First-principles data

IrNiSi₂ (Pmn2₁, No. 31) | DFT (r2SCAN) | crystallographic density D_x 9.602 g/cm³ | ⟨d_NN⟩ 2.351 angstrom | a-axis lattice constant 3.449 angstrom | lattice constant b 5.230 angstrom | lattice parameter c 5.888 angstrom | mean distance between the nickel site and the 10 closest atoms 2.565 angstrom
GaAlN2 (R3m), R3m order with 50% unlike pairs | r2SCAN+rVV10 (remark: doubtful: it includes the strain energy of another functional's geometry) | total energy minus that of the R3m configuration in which 38% of pairs are unlike -0.805 meV/atom
Na₂Al₂SiAs (P4mm, No. 99) | PET-OMat-S (machine-learned potential) | E_f -0.21 eV/atom
Ga3SbAs2 (P3m1) | DFT-PBE | crystallographic density D_x 5.144 g/cm³ | ⟨d_NN⟩ 2.520 angstrom | a-axis lattice constant 4.183 angstrom | lattice parameter c 10.24 angstrom | mean distance between the antimony site and the 4 closest atoms 2.632 angstrom